Calculated properties

r2SCAN+rVV10 gives a surface Si atom (bonded to 2 O and C, and to O of the adsorbate; 1.8 Å below the adsorbate-free surface's top heavy atom) beside reacted atomic O (turned into CH3O (with CH3 from the slab, on Si)) on amorphous SiO2 with 4.1 Si-CH3 per nm² (coverage 0.69 per nm²) (remark: one small patch, and a learned potential made the glass; other products may be lower) a shortest Si–O bond of 1.63 Å, a max. Si-O bond distance of 1.64 Å, an internuclear distance of the silicon-carbon bond of 1.84 Å and a Si–O bond length to the adsorbate of 1.62 Å.